Crystal; Symmetry; System; Theory; Remark; ΔE_overall per atom removed [eV]
bulk AlF3 crystal; R-3c; etch reaction AlF3(s) + 2 THF(g) → AlF3(THF)2(g); ωB97M-V//r2SCAN+rVV10; only r2SCAN+rVV10 has a lab check's verdict; 0.72
fluorinated β-Ga2O3(010), with 11.6 F per nm²; -; reaction Ga* + 3 F* + 3 H(Me2amd)(g) → Ga vacancy + Ga(Me2amd)3(g) + 3 HF(g) (Me2amd = N,N'-dimethylacetamidinate) at a top Ga atom (originally bonded to 3 F and 2 O), 1.37 nm² cell; rev-vdW-DF2//r2SCAN+rVV10; "r2SCAN+rVV10 missed its lab check on which materials etch; the surface is metastable, as it has a lower form"; 4.09
LaF3 surface with (0001) orientation; -; reaction La* + 3 F* + 2 PMe3(g) → La vacancy + LaF3(PMe3)2(g) at a top La atom (originally bonded to 9 F), 1.33 nm² cell; RPBE//r2SCAN+rVV10; not checked against measurements; 2.12
amorphous Al2O3 with 7.2 F per nm²; -; reaction Al* + 3 F* + 2 Al(CH3)3(g) → Al vacancy + 3 AlF(CH3)2(g) at a top Al atom (originally bonded to 2 O and 2 F), 1.11 nm² cell; r2SCAN+rVV10; "this method missed its lab check on which materials etch; one patch of a glass that a learned potential made; the surface is metastable, as it has a lower form"; 2.78
bulk NiCl2 crystal; R-3m; etch reaction NiCl2(s) + CNCH3(g) → NiCl2(CNCH3)(g); RPBE//r2SCAN+rVV10; "only r2SCAN+rVV10 has a lab check's verdict; another spin state is close in energy"; -0.18
HfF4(100); -; reaction Hf* + 4 F* + 2 Al(CH3)3(g) → Hf vacancy + HfF2(CH3)2(g) + 2 AlF(CH3)2(g) at a top Hf atom (originally bonded to 6 F), 1.52 nm² cell; rev-vdW-DF2//r2SCAN+rVV10; r2SCAN+rVV10 missed its lab check on which materials etch; 3.06
pristine wurtzite ZnO(10-10); -; reaction Zn* + 2 iPrOH(g) → Zn vacancy holding 2 H + Zn(OiPr)2(g) at a top Zn atom (originally bonded to 3 O), 1.34 nm² cell; r2SCAN+rVV10; this method missed its lab check on which materials etch; 0.80
fluorinated monoclinic ZrO2(-111), with 18.0 F per nm²; -; reaction Zr* + 4 F* + 2 SiBr4(g) → Zr vacancy + ZrF2Br2(g) + 2 SiFBr3(g) at a top Zr atom (originally bonded to already come out onto the surface, 6.4 Å from its site, and has 6 F), in a rebuilt form of the surface, 1.33 nm² cell; rev-vdW-DF2//r2SCAN+rVV10; "r2SCAN+rVV10 missed its lab check on which materials etch; the surface has many rebuilt forms, and lower ones may exist; the surface is metastable, as it has a lower form"; 1.50
bulk ZrF4 crystal; C2/c; etch reaction ZrF4(s) + 3 C2H6(g) → ZrF(C2H5)3(g) + 3 HF(g); ωB97M-V//r2SCAN+rVV10; only r2SCAN+rVV10 has a lab check's verdict; 10.14
bulk HfF4; C2/c; etch reaction HfF4(s) + THF(g) → HfF4(THF)(g); RPBE//r2SCAN+rVV10; only r2SCAN+rVV10 has a lab check's verdict; -0.03
fluorinated m-HfO2(-111), F areal density 18.3 × 10¹⁴ cm⁻²; -; reaction Hf* + 4 F* + Ga(NMe2)3(g) → Hf vacancy + HfF3(NMe2)(g) + GaF(NMe2)2(g) at a top Hf atom (originally bonded to already come out onto the surface, 6.3 Å from its site, and has 6 F), in a rebuilt form of the surface, 1.31 nm² cell; RPBE//r2SCAN+rVV10; "r2SCAN+rVV10 missed its lab check on which materials etch; the surface has many rebuilt forms, and lower ones may exist; the surface is metastable, as it has a lower form"; 1.30
MgCl2 surface with (10-14) orientation; -; reaction Mg* + 2 Cl* + 2 NH3(g) → Mg vacancy + MgCl2(NH3)2(g) at a top Mg atom (originally bonded to 5 Cl), 1.56 nm² cell; rev-vdW-DF2//r2SCAN+rVV10; not checked against measurements; 0.85
SnF4 surface with (001) orientation; -; reaction Sn* + 4 F* + 3 HCl(g) → Sn vacancy + SnFCl3(g) + 3 HF(g) at a top Sn atom (originally bonded to 6 F), 1.65 nm² cell; r2SCAN+rVV10; this method missed its lab check on which materials etch; 3.42
bulk YF3; Pnma; etch reaction YF3(s) + 2 HNMe2(g) → YF(NMe2)2(g) + 2 HF(g); RPBE//r2SCAN+rVV10; only r2SCAN+rVV10 has a lab check's verdict; 5.52
amorphous AlOF; -; reaction Al* + 3 F* + Hhfac(g) → Al vacancy + AlF2(hfac)(g) + HF(g) at a top Al atom (originally bonded to 4 F and 2 O), in a rebuilt form of the surface, 1.39 nm² cell; rev-vdW-DF2//r2SCAN+rVV10; "r2SCAN+rVV10 missed its lab check on which materials etch; one site of one small amorphous model"; 3.87
InF3 surface with (01-12) orientation; -; reaction In* + 3 F* + 2 CH4(g) → In vacancy + InF(CH3)2(g) + 2 HF(g) at a top In atom (originally bonded to 6 F), 1.17 nm² cell; r2SCAN+rVV10; this method missed its lab check on which materials etch; 6.44